Calculated properties

With VASP (PBEsol, Makov-Payne), we obtain for threefold F beside Si in HfO2 at Δμ(O) = −3 eV (remark: Fermi level 2 eV below the conduction edge) a formation energy of 0.828 eV.
Calculations on 10^16 cm⁻³ Tl-doped SnO from growth at 650 °C and anion share 1 with VASP (PBEsol with hybrid band edges) (remark: an upper limit) yield a log10 of the compensating charge per cm³ of 12.
Calculations on monoclinic Na2 O4 Pb1 Zn1 (#10) with r²SCAN+rVV10 yield a formation energy of -1.5 eV per atom.
With HSE06, we obtain for tetragonal O5 Pr2 S2 Ti2 (#139) a density of 5.01 g/cm³ and an energy above competing phases of -17 meV/atom.
Calculations on hexagonal Li1 Se2 V1 (#194) (no spin) with r²SCAN+rVV10 yield a formation energy of -1.1 eV per atom.
Calculations on the (101) surface of Be4SbTe2I (I-42m) with band alignment in G0W0 (on r²SCAN's bands) yield an ionisation energy by G0W0 of 6.06 eV and an electron affinity by G0W0 at the most stable face of 3.34 eV.
With r²SCAN+rVV10, we obtain for triclinic Bi1 Mo4 Ru2 Se8 (#2) (remark: the magnetic order is undecided) a net magnetic moment of 0.0 μB per atom.
Calculations on trigonal Al4 C3 N1 V8 (#164) with r²SCAN yield a formation energy of -0.7 eV per atom.
Calculations on monoclinic Al1 Rh2 Y2 (#15) with r²SCAN yield a net magnetic moment of 0.0 μB per atom.
Calculations on HF/TFA (200 °C, 10000 Pa) with our DFT code (PBE-D3) (remark: the pressure is the additive's, beside 1,000 Pa of HF) yield a helper's saddle energy on nitride of -0.64 eV, a helper's share of the nitride's rate of 0.99, a log10 of the nitride's etch rate in nm/min of 1.26 and a log10 of the selectivity for nitride of 5.62.
Calculations on orthorhombic Bi1 I4 La3 O4 (#25) with r²SCAN yield a computed band gap of 3.3 eV.
Calculations on orthorhombic Ir1 Os1 (#51) with r²SCAN yield a density of 22.52 g/cm³, a cohesive energy of 7.60 eV/atom and a states at Fermi level of 0.77 per eV per atom.
Calculations on rhombohedral Ge2 N4 Zr1 (#166) with r²SCAN+rVV10 yield a formation energy of -0.7 eV per atom.
With r²SCAN, we obtain for BaPd2Ag (R-3m) a net magnetic moment of 0.0 μB per atom.
With r²SCAN, we obtain for the (111) surface of Pr4MgNi (F-43m) (another cut, no spin) a surface energy of 1.0 J/m².
Calculations on Si with 3 Si atom(s) removed and 1 Sb atom(s) added (charge state +1, configuration 471916) with our DFT code (PBEsol) yield an energy from the start of 0.12 eV.